Calculated properties

Crystal  Symmetry  Case  Method  Remark  Result
calcium lead telluride (CaPb2Te3)  Immm  -  DFT-PBEsol  -  hole effective mass (harmonic mean over directions) 0.153 m₀; Hill-averaged shear modulus G_H 24.38 GPa; isotropic Young's modulus in the Voigt–Reuss–Hill (VRH) scheme 61.63 GPa; Hill-averaged Poisson ratio 0.264; polycrystalline longitudinal elastic wave velocity v_l 3.285 km s⁻¹
rubidium magnesium zinc fluoride (Rb2MgZnF6)  Fm-3m  -  DFT-PBEsol  doubtful  hole effective mass (harmonic mean over directions) 4.994 m₀
Cu2InGaS4  I-42m  -  DFT-r2SCAN  -  hole effective mass (harmonic mean over directions) 0.358 m₀
barium silver oxide (Ba2Ag2O3)  C2/m  -  r2SCAN+D4  doubtful  hole effective mass (harmonic mean over directions) 1.855 m₀
MgSrNH  R3m  -  TPSS  doubtful  hole effective mass (harmonic mean over directions) 1.477 m₀
K6Fr2Te3Se  Fmm2  -  MN15-L  -  hole effective mass (harmonic mean over directions) 1.843 m₀
barium strontium oxide (BaSrO4)  Pmmm  superlattice, 1/1 stacking  r2SCAN+D3(BJ)-ATM  doubtful  hole effective mass (harmonic mean over directions) 1.028 m₀
SeAs2O6F2  P-3  -  r2SCAN+D3(BJ)  -  hole effective mass (harmonic mean over directions) 3.214 m₀; highest phonon frequency at q = 0 for the cell used in the calculation 863.7 cm⁻¹
yttrium scandium indium nitride (Y3Sc2InN6)  C2/m  -  DFT-PBEsol  -  hole effective mass (harmonic mean over directions) 0.451 m₀; Hill-averaged shear modulus G_H 118.5 GPa; isotropic Young's modulus in the Voigt–Reuss–Hill (VRH) scheme 291.3 GPa; Hill-averaged Poisson ratio 0.230; polycrystalline longitudinal elastic wave velocity v_l 7.566 km s⁻¹
Au2AsPS8  C2  -  r2SCAN+D3(BJ)  -  hole effective mass (harmonic mean over directions) 1.595 m₀
Rb2AsI5  I4mm  -  DFT (LDA)  -  hole effective mass (harmonic mean over directions) 0.946 m₀
Be2SSe  I-42d  -  DFT-PBEsol  -  hole effective mass (harmonic mean over directions) 0.531 m₀; Hill-averaged shear modulus G_H 59.58 GPa; isotropic Young's modulus in the Voigt–Reuss–Hill (VRH) scheme 145.7 GPa; elastic modulus C11 144.5 GPa; elastic modulus C12 58.99 GPa